compound & case & functional & remark & result \\
\hline
silylation channel of the gas-phase WOCl$_{4}$ + SiHCl$_{3}$ reaction leading to WO(SiCl$_{3}$)Cl$_{3}$ + HCl & - & CCSD(T)//ωB97X-D3(BJ) & not checked against measurements & enthalpy of reaction at 298 K 69.5 kJ mol⁻¹ \\
the gas-phase dissociation Se(tBu)Cl → SeCl + tBu & - & ωB97M-V//ωB97X-D3(BJ) & not checked against measurements & bond dissociation energy (BDE) at 0 K 2.50 eV \\
MoSi$_{2}$(10-11) surface reaction MoOCl* → MoCl* + O* (hexagonal crystal structure, Si-terminated slab) & - & harmonic transition-state theory on optB88-vdW//rev-vdW-DF2 & the same calculation in rev-vdW-DF2 missed its lab check on barriers & log10 of the forward rate constant in s⁻¹ at 200 °C 9.3; log10 of the forward rate constant in s⁻¹ at 300 °C 10.0; log10 of the forward rate constant in s⁻¹ at 400 °C 10.5; log10 of the reverse rate constant in s⁻¹ at 300 °C, per site at unit coverages 9.9 \\
H_i near the interfaces of the Hf$_{0.5}$Zr$_{0.5}$O$_{2}$/SiO$_{2}$/Si(001) stack & 1.0 Å on the Si side of interface 1, the top Si(001) face under SiO$_{2}$, coordinated by 2 Si at charge +1 and by 1 Si at charge -1 & HSE06 hybrid DFT & one site in one model; a metastable level; a lower state of another sort isn't counted; not converged with the cell's size; its depth differs with its charge; this method missed its lab check; includes rebonding & 1D configuration coordinate offset ΔQ, charge states 0/-1 16.6 amu^½ Å \\